Computed values

crystal & symmetry & system & method & remark & result \\
\hline
a-GaZnO (Ga:Zn = 5:1) & - & O atom (neighbours Ga at 1.90 Å (which has 5 O), Ga at 1.91 Å (4 O), Ga at 1.92 Å (4 O); 2.31 Å from the defect) at interstitial H (charge 0; as H on metal; nearest metals Ga at 2.0 Å, Ga at 2.4 Å, Ga at 2.9 Å, Ga at 3.0 Å and Ga at 3.0 Å) & HSE06 on r²SCAN geometries & a learned potential made the glass; this form is never the stable one in HSE06 & ¹⁷O a$_{iso}$ -63.1 MHz; ¹⁷O hyperfine coupling A$_{xx}$ (smallest-magnitude principal value) -49.3 MHz; principal ¹⁷O HFCC (middle in magnitude) -49.8 MHz; ¹⁷O hyperfine tensor eigenvalue of greatest magnitude -90.1 MHz \\
unsupported 6-cation-layer (001) slab cleaved from ferroelectric o-ZrO$_2$ (Pca21) & - & polar axis c, with 1 × (3 O replaced by 2 N) on each face per 27 Å² cell, faces named by its polarization as cut & r²SCAN+rVV10 & not checked against measurements; the film left that phase as it relaxed, and what it became depends on the search & surface excess energy per unit area, averaged over the top and bottom surfaces and referenced to the crystal and free NH$_3$ and H$_2$O at 0 K 5.144 J/m²; energy above the monoclinic bulk (space group P21/c), with NH$_3$ and H$_2$O referenced to the free molecules at 0 K 1463.1 meV per cation; difference in vacuum energy level, positively poled face minus negatively poled face 0.52 eV \\
AlF$_2$I(a) → AlFI(a) + F(a) on the Al-terminated (110) face of Al$_3$Ta & - & - & harmonic transition-state theory on optB88-vdW//rev-vdW-DF2 & the same calculation in rev-vdW-DF2 missed its lab check on barriers & lg(k$_{fwd}$/s⁻¹) at 200 °C 5.1; lg(k$_{fwd}$/s⁻¹) at 300 °C 6.5; lg(k$_{fwd}$/s⁻¹) at 400 °C 7.5; log10 of the reverse reaction rate per site in s⁻¹ at unit coverages and 300 °C 12.9; log10 of the fraction of gas-phase collisions with the surface that lead to reaction at 300 °C 0.0 \\
initially pristine α-Al$_2$O$_3$(0001) with HBr adsorbed at 5.1 nm⁻² & - & cell area 1.37 nm² & HSE06//r²SCAN+rVV10 & - & shift of the vacuum level from the unmodified surface, relative to the potential deep in the slab 2.39 eV \\
tricarbonyl(1,3-cyclohexadiene)ruthenium adsorbed on bare monoclinic WO3(001) & - & coverage 0.92 per nm², intact & r²SCAN+rVV10 & - & q$_{ads}$ (Bader, net) 0.05 e; ΔE$_{vac}$ on adsorption -1.15 eV \\
IGZO (InGaZnO$_4$) & P2/m & Al atom occupying a Ga lattice site (AlGa), Ga and Zn ordered in rows, charge 0, atom: O with 1 Al at 1.80 Å, 2 Zn at 1.98 Å and 1 Ga at 2.18 Å, 1.8 Å from the defect & PBEsol ΔSCF on r²SCAN geometries & such values missed their lab check & O 1s binding energy shift with respect to the corresponding site in the pristine bulk -0.09 eV; ΔE$_B$(O 1s) relative to the perfect-crystal O site average 0.00 eV \\
Al$_7$GaN$_8$ & Cm & W at an interstitial site ($\mathrm{W_{i}}$), chemically ordered alloy & r²SCAN with HSE06 band edges & a lower state may be missing; spin-orbit coupling matters here, and is left out; less sure for a partly filled d or f shell; the host's gap may be too narrow & (2+/1+) CTL above the VBM 2.87 eV; (2+/1+) CTL below the CBM 2.36 eV; (1+/0) CTL above the VBM 3.80 eV; (1+/0) CTL below the CBM 1.43 eV \\
amorphous Si3N4 with 4.3 NH2 and 4.3 NH per nm² & - & reaction N-H* + SiH3Cl → N-SiH2Cl* + H2, 1.16 nm² cell, gas at 10 Pa & transition-state theory on HSE06-D3(BJ)//r²SCAN+rVV10 & r2SCAN+rVV10 missed its lab check on sticking probabilities; its edge-sharing tetrahedra may be unusually reactive; one patch of a glass that a learned potential made; other bonds change too; the slab has a lower form; with estimated vibrations & lg(k/s⁻¹) for the reaction starting from the adsorbed state, 250 °C -1.3 \\
fragmentation pathway [CH$_2$FI]⁺ → CH$_2$F + [I]⁺ (gas phase) & - & - & ωB97M-V//ωB97X-D3(BJ) & not checked against measurements & ΔE of dissociation at 0 K 2.88 eV \\
tantalum carbide (TaC) & Fm-3m & vacancy-mediated Zn diffusion, C sublattice, paired with V_C, rich limits at the elemental references or the onset of spontaneous vacancy formation, other compounds not considered & PBEsol on r²SCAN geometries & the same calculation in r2SCAN missed its lab check; diffusion in real samples may be far faster & Q with thermal equilibrium vacancies (Ta-rich limit) 3.06 eV; Q with thermal equilibrium vacancies (C-rich limit) 3.49 eV \\
amorphous SiO$_2$ surface with an OH density of 4.1 nm⁻² & - & reaction O-H* + Hf(NEtMe)4 → O-Hf(NEtMe)3* + HNEtMe (Hf(NEtMe)4 = tetrakis(ethylmethylamido)hafnium) at a full inhibitor layer of acetic acid (bound by AcOH + OH* → C2H3O2* + H2O; 3.4 per nm²), surface cell area 1.45 nm², p = 10 Pa & transition-state theory on HSE06-D3(BJ)//r²SCAN+rVV10 & not checked against measurements; from a constrained structure, not a true saddle; one patch of a glass that a learned potential made; the slab has a lower form; with estimated vibrations & Arrhenius activation energy E$_a$ with the adsorbed state as initial state, T = 250 °C 0.67 eV; lg(k/s⁻¹) for the reaction starting from the adsorbed state, 250 °C 6.6; log10(k$_{rev}$/s⁻¹) at 250 °C 5.3; log10 of the probability of reaction per gas-surface collision at 250 °C -9.9 \\
amorphous HfO$_2$ surface with an OH density of 6.7 nm⁻² & - & tricarbonyl(trimethylenemethane)ruthenium adsorbed on a full inhibitor layer of acetic acid (bound by AcOH + OH* → C2H3O2* + H2O; 6.7 per nm²), surface cell area 1.19 nm², p = 10 Pa & transition-state theory on HSE06-D3(BJ)//r²SCAN+rVV10 & not checked against measurements; one patch of a glass that a learned potential made; with estimated vibrations & log10(θ) at adsorption-desorption equilibrium for the intact molecule, 250 °C, reactions ignored -8.2 \\
gaseous IrCl(CO)3⁺ & - & doublet, cation of: tricarbonylchloroiridium & ωB97X-D3(BJ) & - & zero-point energy 0.731 eV; lowest harmonic vibrational frequency 68 cm-1; ω$_{max}$ (harmonic) 2349 cm-1 \\
W5Si3 & I4/mcm & 0.2 at.% excess W & RPBE + transition-state theory with r²SCAN vibrations & the same calculation in r2SCAN missed its lab check on diffusion in compounds; leaves out a mechanism that could be faster; a lower path may exist & activation energy for net-transport (non-tracer) diffusion of whole formula units in the basal plane at 300 °C 5.23 eV; log10[D$_f$.u. (cm² s⁻¹)] for net mass transport, not tracer diffusion, at 100 °C, ⊥ c -72.8; log10[D$_f$.u. (cm² s⁻¹)] for net mass transport, not tracer diffusion, at 300 °C, ⊥ c -48.2; log10[D$_f$.u. (cm² s⁻¹)] for net mass transport, not tracer diffusion, at 400 °C, ⊥ c -41.3 \\
indium antimonide (InSb) & - & Zn at an interstitial site ($\mathrm{Zn_{i}}$) & r²SCAN+rVV10 & - & Q$_{Bader}$(Zn), q = +2 0.37 e \\
Be substituting for Ga at the 180° domain wall on (10-10) in wurtzite GaN & - & IDB* zigzag wall, q = -1, 99 Å² of wall per defect & r²SCAN+rVV10 & - & shortest bond length of Be at its most favourable position at the domain wall 1.80 Å; Be Bader charge at the energetically favored wall site 1.73 e; minimum Be bond length in the lower-energy domain 1.82 Å; Bader charge of Be in its preferred domain 1.73 e \\